[RPBE//rev-vdW-DF2] SiCl* on Si-precovered Mo(110), 14.3 Si nm⁻², in-plane cell area 1.12 nm² (remark: the same calculation in rev-vdW-DF2 missed its lab check on clean surfaces): formation energy E_f with respect to gaseous SiH4, HCl and H2 = -0.78 eV
[DD-PBE0] interstitial Cl in amorphous Ga2O3, at a site where it rests at charge -1 as a chloride ion, with Cl bonded to Ga at 2.36 Å, Ga at 2.46 Å, Ga at 2.59 Å, Fermi level at the conduction band minimum, against ½Cl2 (remark: a learned potential made the glass; not checked against measurements; one site in one model): charged-state formation energy (q = -1) = -1.93 eV
[optB88-vdW//rev-vdW-DF2] Si-terminated IrSi(011) slab (axes b < a < c) carrying adsorbed Ir(CH2CHCH2)(CH2CCH2) (remark: the same calculation in rev-vdW-DF2 missed its lab check): formation energy E_f with respect to solid iridium and gaseous CH4 and H2 = 5.00 eV
[HSE] F_O in amorphous Ga-Zn oxide (Ga:Zn = 5:1), relative to half a molecule each of F2 and O2, electron chemical potential at the CBM, O site originally bonded to Ga at 1.82, 1.84 and 1.95 Å (remark: a learned potential made the glass; not checked against measurements; one site in one model; may include the glass's own relaxation; the ion has left its site, so it's more like an interstitial near a neutral vacancy): charged-state formation energy (q = -1) = 0.29 eV
[r²SCAN+rVV10//rev-vdW-DF2] atomic H on the mixed Si/Ti-terminated Ti5Si3(0001) surface (remark: the same calculation in rev-vdW-DF2 missed its lab check; run without spin, with rev-vdW-DF2's change with spin added; the program warned about an electronic state): H2(g)-referenced formation energy = -1.46 eV
[rev-vdW-DF2] CH3CH2CH2CH adsorbed on the (111) facet of CoSi2 with Si as the terminating layer (remark: this method missed its lab check): energy of formation from CH4(g) and H2(g) = 2.47 eV
[optB88-vdW//rev-vdW-DF2] Mo(PF3)3 adsorbed on Mo/N-terminated β-Mo2N(001) (remark: the same calculation in rev-vdW-DF2 missed its lab check): formation energy relative to Mo(s), HF(g), PH3(g) and H2(g) = -7.74 eV
[rev-vdW-DF2] Ru(Me-amd)(CO) adsorbed on Al-terminated RuAl(100), Me-amd: N,N'-dimethylacetamidinate (remark: this method missed its lab check): E_form (ref. Ru(s), CH4(g), NH3(g), H2O(g), H2(g)) = 4.04 eV
[rev-vdW-DF2] atomic H adsorbed on Ru(0001) precovered with 2.0 tmm per nm², 1.02 nm² cell, tmm: trimethylenemethane (remark: this method missed its lab check on clean surfaces): H2(g)-referenced formation energy = -0.62 eV, shift in adsorption energy vs. the clean surface (positive if weaker) = 0.00 eV
[RPBE//rev-vdW-DF2] CC(O)C(O)O adsorbed on Cu(111) (remark: the same calculation in rev-vdW-DF2 missed its lab check): formation energy E_f with respect to gaseous CH4, H2O and H2 = 8.67 eV
[r²SCAN] Cl occupying the oxygen site in amorphous 2:1:1 In-Ga-Zn oxide, site average, E_F at the conduction-band edge, referenced to ½Cl2 and ½O2 (remark: a learned potential made the glass; not checked against measurements): charged-state formation energy (q = +1) = 1.73 eV
[optB88-vdW//rev-vdW-DF2] Ta(HBr)(NH2)Br adsorbed on N-terminated ε-TaN(10-11) (remark: the same calculation in rev-vdW-DF2 missed its lab check): formation energy relative to Ta(s), HBr(g), NH3(g) and H2(g) = -3.90 eV